DFT results

Crystal & Space group & Case & Functional & Remark & Softest optical mode frequency at q = 0 (negative if unstable) [cm^-1] \\
\hline
CuSnO2 & - & 2D sheet, biaxial strain ε∥ = +2.25% & PET-OMAD-S (machine-learned potential) & - & 151.3 \\
rhombohedral CrTiCN & No. 160 & - & PET-OMat-S (machine-learned potential) & not the ground state & 137.5 \\
monoclinic Ag2Sb2S3Te3 & No. 8 & - & MACE-MPA-0 (machine-learned potential) & doubtful: it relaxed to a cell whose proportions differ from the given one's by over 8% & -38.79 \\
cubic Ta2ReRu & No. 225 & - & PET-OMat-S (machine-learned potential) & - & 145.1 \\
ferroelectric NaNO2 & - & uniaxial ε_[001] = +1.6%, ε⊥ = 0 & MACE-MPA-0+D3(BJ) (machine-learned potential) & - & 133.3 \\
trigonal Hf3Zr2Se10 & No. 164 & (0001) plane strained biaxially by +0.5% & PBE+D3(BJ) & - & 14.26 \\
W2Ta3 & Fmmm & on the lattice of W2Mo3 & PET-OMAD-S (machine-learned potential) & - & 57.57 \\
9R Li & R-3m & - & MEAM (force field) & - & 104.3 \\
hexagonal-diamond Ge & - & - & PBE & - & 52.13 \\
tetragonal K3BrI2 & No. 123 & - & LDA & - & 30.48 \\
rhombohedral AlCu & No. 166 & uniaxial ε_[0001] = +2.4%, ε⊥ = 0 & PW91 & - & 155.2 \\
tetragonal CsKAgAuCl6 & No. 131 & - & PET-OMat-S (machine-learned potential) & - & -170.9 \\
rhombohedral Ga5PAs3Sb & No. 160 & - & GFN1-xTB (tight binding) & - & 25.61 \\
CdI2-type SnSe2 & - & +4.5% shear, axes [1-100] and [11-20] & PBE+D3(BJ) & - & 121.4 \\
tetragonal Ti2W2NiCu3 & No. 107 & - & EAM (force field) & doubtful: it relaxed to a cell whose proportions differ from the given one's by over 8% & 101.2 \\
rhombohedral TaCrC2 & No. 166 & - & PBEsol & - & 153.9 \\